DFT results

Compound & Symmetry & Case & Theory & Remark & Result \\
\hline
Ni4AuIn & F-43m & neutral In vacancy, 24-atom cell & r2SCAN+rVV10 & not the ground state; doubtful & density of states within about 0.4 eV of the Fermi level 1.085 states/eV per atom \\
lanthanum cadmium aluminum sulfide La$_3$CdAlS$_7$ & P6$_3$ & V$_\text{S}^{×}$ (site 2 of 3), 24-atom simulation cell & DD-r2SCANH & - & calculated widest gap near the Fermi level 2.527 eV; calculated gap between filled and empty levels 2.527 eV \\
intermetallic CrIr & P4/mmm & (101) face, 4.3 Å thick layer & DFT-HSE06 & doubtful: it includes the strain energy of another functional's geometry & surface energy 2.56 J/m² \\
Sn$_3$GeSi$_8$ & P3m1 & Sn$_\text{Si}^{×}$ (site 8 of 8), 48-atom simulation cell & DFT-r2SCAN & - & mean outward shift of the defect site's first shell of neighbours 0.147 Å; largest shift of a host atom 0.200 Å \\
LiCa4B3N6 & Im-3m & Ge substituting for B, 1 in 6 & AM05 & - & net spin moment of the cell 1 μB; largest spin moment on one atom 0.249 μB \\
V8Ru & I4/mmm & (101) surface, 11.2 Å film & r2SCAN+SOC & - & work function 3.82 eV \\
Mo2S3Se & R3m & - & GFN1-xTB (tight binding) & doubtful: it relaxed to a cell whose proportions differ from the given one's by over 8% & calculated gap between filled and empty levels 0.055 eV \\
intermetallic Sc$_6$ZnAl$_5$ & Cmmm & - & GAM & - & density of states within about 0.4 eV of the Fermi level 0.503 states/eV per atom \\